r2SCAN predicts that Al2NiLi (P4/mmm) has a bulk modulus B of 86 GPa. r2SCAN predicts that BeLi2O2 (Pna2_1) has a bulk modulus B of 115 GPa. r2SCAN gives Fe3NiAl4 (P4/mmm) a bulk modulus B of 127 GPa. r2SCAN+rVV10 gives ZrSiBi (P4/nmm) a bulk modulus B of 105 GPa. r2SCAN+rVV10 predicts that AlCa3NaAs2Se2 (P2/m) has a bulk modulus B of 50 GPa. PBEsol predicts that W18Ta4SbP (P4mm) has a bulk modulus B of 259 GPa. r2SCAN+rVV10 gives Cs5RbPtTe2 (Amm2) a bulk modulus B of 15 GPa. r2SCAN gives Ta3Co2Ir9Zn4 (Cmmm) a bulk modulus B of 226 GPa. r2SCAN+rVV10 predicts that CsLa2Y2Te5 (P63/mmc) has a bulk modulus B of 45 GPa. r2SCAN+rVV10 gives tellurium(IV) oxide (P2_12_12_1) a bulk modulus B of 35 GPa. Experiment gives TeO2 (paratellurite, P41212) a bulk modulus of 44.4 GPa (powder, isothermal, diamond anvil cell XRD). r2SCAN predicts that Pd16Sc6Ge7 (Fm-3m) has a bulk modulus B of 145 GPa. r2SCAN+rVV10 predicts that InBi3Te6 (R3m) has a bulk modulus B of 30 GPa. r2SCAN gives BeGeN2 (Pna21) a bulk modulus B of 208 GPa. r2SCAN gives Bi2MgO6 (I4/m) a bulk modulus B of 76 GPa. r2SCAN gives Pt2CuTe2 (R-3m) a bulk modulus B of 117 GPa. r2SCAN+U predicts that CrMnCuO4 (P4_122) has a bulk modulus B of 179 GPa.